First-principles data

Within HSE06 ΔSCF on r2SCAN+rVV10 geometries, a surface C atom (bonded to 3 C, and to C of the adsorbate; 0.1 Å above the adsorbate-free surface's top heavy atom; one of 3 alike) beside intact adsorbed acetylacetone (enol) on bare diamond(100), with symmetric dimers (2×1) (at a coverage of 0.99/nm²) (remark: at best metastable, as a reacted form is lower) is found to have a C 1s core ionization energy (relative to the vacuum level of the surface with no adsorbate, calibrated using one experimental peak) of 290.50 eV and a carbon 1s core-electron binding energy shift (ΔCEBE) from the same level in the substrate of -0.50 eV.